Calculated properties

With PET-OMAD-S (machine-learned potential), we obtain for tetragonal ZrNbC2 in P4/mmm, no. 123 a shear modulus (VRH average) of 154.3 GPa, an isotropic Young's modulus in the Voigt–Reuss–Hill (VRH) scheme of 383.4 GPa, a highest zone-center phonon frequency of the computed cell of 608.8 cm-1, a mixing energy relative to ZrC and NbC in the Fm-3m structure of -27.92 meV/atom, a Poisson's ratio νH in the Hill approximation of 0.242 and a longitudinal acoustic velocity (polycrystalline average) of 7.870 km s⁻¹. In the lab, Zr0.5Nb0.5C (alloy, Fm-3m) shows a Young's modulus of 451 GPa (before irradiation). Calculations on zinc-blende ZnS in F-43m, no. 216 (under 10 GPa) with r2SCAN yield a calculated minimum direct band gap of 3.198 eV. In the lab, ZnS (cubic, F-43m) at ambient pressure shows a band gap of 3.8 eV (single crystal).